Computed values

orthorhombic ZnGeSe₃ [C222₁, orthorhombic]
functional: r²SCAN+rVV10
formation energy per atom: -0.50 eV atom⁻¹

rhombohedral BaPbTi₂O₆ [R3m, rhombohedral]
functional: r²SCANh
formation energy per atom: -2.98 eV atom⁻¹

rock salt SnS
functional: DFT-r2SCAN
formation energy per atom: -0.39 eV atom⁻¹
experiment: SnS (Pnma): formation enthalpy -0.52 eV/atom (298 K)

trigonal Ti₂Mo₃CrC₆ [P3m1, trigonal]
functional: DFT-r2SCAN
formation energy per atom: -0.41 eV atom⁻¹